clean (0001) facet of α-Al2O3, reaction Al(OCH3)* + CH3OH(g) → Al(OCH3)2* + H* (on O) at a top Al atom (originally bonded to 3 O), 1.37 nm² supercell
functional: RPBE//r²SCAN+rVV10
remark: not checked against measurements
reaction energy of ligand uptake: -1.58 eV

chlorinated m-HfO2(-111) with 9.2 Cl/nm², reaction Hf(THF)* + THF(g) → Hf(THF)2* at a top Hf atom (originally bonded to 4 O and 3 Cl), 1.31 nm² supercell
functional: HSE06-D3(BJ)//r²SCAN+rVV10
remark: not checked against measurements; a state may be metastable; crowded by its periodic images; includes the strain of a crowded layer; may include a rearrangement of the surface
reaction energy of ligand uptake: -0.77 eV